PBEsol run on orthorhombic NiSi (Pnma), randomly distributed substitutional Zr on Si sites, defect-to-lattice-site ratio 3.1:100, corresponding to 6% of the silicon positions (remark: many defects may have changed form on relaxing) finished: closest Zr···Zr contact = 2.96 angstrom, minimum Zr–Si nearest-neighbor distance = 2.65 angstrom, minimum Zr–Ni nearest-neighbor distance = 2.44 angstrom, closest Si···Si contact = 2.44 angstrom, minimum Si–Ni nearest-neighbor distance = 2.19 angstrom, closest Ni···Ni contact = 2.39 angstrom
PBEsol run on cubic Rh (Fm-3m), randomly distributed substitutional Zr on Rh sites, 5.8 for every 100 atomic sites of the perfect crystal finished: closest Zr···Zr contact = 2.95 angstrom, minimum Zr–Rh nearest-neighbor distance = 2.58 angstrom, closest Rh···Rh contact = 2.59 angstrom